DFT-r2SCAN predicts that the tetragonal IrTi₂Si₂(100) surface in P4/mbm (6.1 Å film) has a DOS near EF (about ±0.2 eV) of 0.681 states/eV per atom.
TASK gives hexagonal Al₃PdRh₂Zr₃ in P6̄2m a DOS near EF (about ±0.2 eV) of 0.391 states/eV per atom.
DFT-PBEsol predicts that a film with its surfaces parallel to the (110) planes of InLa (about 14 Å thick) has a DOS near EF (about ±0.2 eV) of 0.847 states/eV per atom.
DFT-HSE06 gives cubic AlNi₂Ta in Fm3̄m a DOS near EF (about ±0.2 eV) of 0.363 states/eV per atom and a Fermi velocity averaged over the Fermi surface of 5.316 10⁵ m/s.
DFT-HSE06 predicts that the (110) surface of InSn3Se4 in P4/mmm (5.9 Å film) has a DOS near EF (about ±0.2 eV) of 0.139 states/eV per atom.
DFT-r2SCAN predicts that the monoclinic Ta₃Hf₂Si₄(100) surface in P2₁/c (12.8 Å film) (remark: doubtful: the average over energy may be far from the value at the Fermi level itself, and can even change the other way) has a DOS near EF (about ±0.2 eV) of 0.372 states/eV per atom.
DFT-PBEsol gives monoclinic RuLaSi₂ in P2₁/m a DOS near EF (about ±0.2 eV) of 0.423 states/eV per atom.
MS0 gives Cr2As in P4/nmm (remark: doubtful) a DOS near EF (about ±0.2 eV) of 0.462 states/eV per atom, a spin polarization around the Fermi energy of -44.54 % and a maximum atom-resolved spin moment of 1.862 Bohr magnetons. Measurements on it find an ordered moment of 0.4 μB (Cu2Sb type, for Cr, M(I) site).
DFT-r2SCAN gives tetragonal NiPdPtCo in I4̄m2 (remark: doubtful: the cell isn't fully relaxed) a DOS near EF (about ±0.2 eV) of 1.210 states/eV per atom, a Fermi velocity averaged over the Fermi surface of 2.809 10⁵ m/s, a spin polarization around the Fermi energy of -72.43 % and a maximum atom-resolved spin moment of 2.220 Bohr magnetons.
v2-sregTM predicts that a film with its surfaces parallel to the (101) planes of Ga₂CuTe₄ (about 10 Å thick (on the ordered crystal's own axes)) has a DOS near EF (about ±0.2 eV) of 0.557 states/eV per atom.
r²SCAN+rVV10 predicts that the (11-20) surface of Ba6NiCu in P-31c (7.6 Å film) has a DOS near EF (about ±0.2 eV) of 1.009 states/eV per atom.
DFT-r2SCAN gives tetragonal YLa₄Se₅ in I4/mmm a DOS near EF (about ±0.2 eV) of 0.592 states/eV per atom.
DFT-HSE06 gives the monoclinic V₅Ti(110) surface in C2/m (10.9 Å film) a DOS near EF (about ±0.2 eV) of 0.894 states/eV per atom.
BEEF-vdW predicts that a (100) film of SrPd2P4 (about 10 Å thick (on the ordered crystal's own axes)) has a DOS near EF (about ±0.2 eV) of 0.171 states/eV per atom.
DFT-r2SCAN predicts that the tetragonal AlCuNb(110) surface in I4mm (4.1 Å film) has a DOS near EF (about ±0.2 eV) of 0.762 states/eV per atom.
DFT (LDA) predicts that a film with its surfaces parallel to the (100) planes of Al₂GaV₅ (about 9 Å thick ({110} on the underlying tetragonal axes)) has a DOS near EF (about ±0.2 eV) of 0.897 states/eV per atom.
HISS+SOC gives the (001) surface of Zr2MoSi6 in C222 (13.4 Å film) a DOS near EF (about ±0.2 eV) of 0.262 states/eV per atom.
optB88-vdW predicts that the tetragonal Zn₅NbZr₄(110) surface in P4/mmm (7.1 Å film) has a DOS near EF (about ±0.2 eV) of 1.020 states/eV per atom.
DFT-HSE06 gives the orthorhombic Zn₅Pd₆Y(010) surface in Cmmm (12.3 Å film) a DOS near EF (about ±0.2 eV) of 0.321 states/eV per atom.
DFT-HSE06 predicts that a film with its surfaces parallel to the (100) planes of Ga₂Mo₂Hf (about 10 Å thick (on the ordered crystal's own axes)) has a DOS near EF (about ±0.2 eV) of 0.483 states/eV per atom.
SG4 predicts that the tetragonal Pt₇Ti(100) surface in I4/mmm (9.7 Å film) has a DOS near EF (about ±0.2 eV) of 0.889 states/eV per atom.
DFT-PBEsol gives Fe2Al3 in I4/mmm a DOS near EF (about ±0.2 eV) of 0.907 states/eV per atom, a spin polarization around the Fermi energy of -21.47 %, a Hill shear modulus of 105.6 GPa, a VRH Young's modulus of 261.2 GPa, a C11 of 277.4 GPa and a C12 of 132.3 GPa.
r²SCAN+SOC gives tetragonal Ag₃AuY₂ in P4mm a DOS near EF (about ±0.2 eV) of 0.367 states/eV per atom.
r²SCAN+SOC predicts that the (10-10) surface of Mg2RuGa in P63/mmc (3.7 Å film) has a DOS near EF (about ±0.2 eV) of 0.371 states/eV per atom.
DFT-r2SCAN gives the hexagonal BiTiSe₂(112̄0) surface in P6̄m2 (7.0 Å film) a DOS near EF (about ±0.2 eV) of 0.263 states/eV per atom, a spin polarization around the Fermi energy of -26.27 % and a maximum atom-resolved spin moment of 0.515 Bohr magnetons.
DFT-HSE06 predicts that hexagonal Zn₂IrGe in P6₃/mmc has a DOS near EF (about ±0.2 eV) of 0.159 states/eV per atom.
DFT-PBEsol predicts that monoclinic ZnCa₃Sr in Cm has a DOS near EF (about ±0.2 eV) of 1.295 states/eV per atom, a Hill shear modulus of 7.91 GPa, a VRH Young's modulus of 20.96 GPa, a νH of 0.325, a polycrystalline longitudinal sound velocity of 3.499 km s⁻¹ and an isotropic aggregate VS of 1.782 km s⁻¹.
vdW-DF2 gives the (10-11) surface of Pd2Ni3 in R-3m (6.8 Å film) a DOS near EF (about ±0.2 eV) of 1.666 states/eV per atom, a spin polarization around the Fermi energy of -56.83 % and a maximum atom-resolved spin moment of 0.756 Bohr magnetons.
DFT-HSE06 gives the tetragonal Al₅Ir₄Ti(110) surface in P4/mmm (6.2 Å film) a DOS near EF (about ±0.2 eV) of 0.475 states/eV per atom.
DFT-r2SCAN gives the (10-10) surface of Rh2Pt7 in P-31m (16.5 Å film) a DOS near EF (about ±0.2 eV) of 1.804 states/eV per atom.
DFT-r2SCAN predicts that the orthorhombic FeNbGe(010) surface in Pnma (5.7 Å film) has a DOS near EF (about ±0.2 eV) of 0.753 states/eV per atom.
OFR2 gives tetragonal AgCa₂ in I4/mmm a DOS near EF (about ±0.2 eV) of 0.893 states/eV per atom and a Fermi velocity averaged over the Fermi surface of 4.384 10⁵ m/s.